InGaAlAs3 [Cm, No. 8] / PBEsol / cell volume per atom: 24 Å^3/atom